First-principles data

| crystal | symmetry | case | method | remark | result |
|---|---|---|---|---|---|
| Cu₂HfS₃ (copper hafnium sulfide) | P2₁/m | (100)-oriented surface, 18.1-Å-thick slab | r²SCAN+D3(BJ)-ATM | - | EA 4.3 eV |
| MnCo₂Ga₄ intermetallic | P4/mmm | neutral B interstitial (Bᵢ), 28-atom supercell, elemental reference states | DFT-PBEsol | doubtful: it relaxed to a cell whose proportions differ from the given one's by over 8% | ΔEf 1.5 eV |